Computed values

According to ωB97M-V/C-PCM//B3LYP-D4, H3PO4-induced splitting of InF2(H2O)-OIn(OH)2(H2O) (In2O3 model cluster) at its In–O bond under aqueous conditions (3 further explicit waters, etchant at 1 mol/L, a path on which the metal first binds the new group) (remark: this method missed its lab check; includes the metal's uptake of water; the metal may hold too few waters; forms with a further bridge, which can be much lower, were left out) has a Gibbs energy of the reactant complex relative to the separated reactants (25 °C) of -124.2 kJ/mol, a Gibbs energy of the first transition state relative to the separated reactants (In-O forms, 25 °C) of -104.4 kJ/mol, a Gibbs energy of the intermediate relative to the separated reactants (with the bond whole and a new group other than water on the metal, 25 °C) of -143.8 kJ/mol, a Gibbs energy of the second transition state relative to the separated reactants (In-O breaks and H transfer, 25 °C) of -104.2 kJ/mol and a Gibbs energy of the product complex relative to the separated reactants (25 °C) of -105.2 kJ/mol.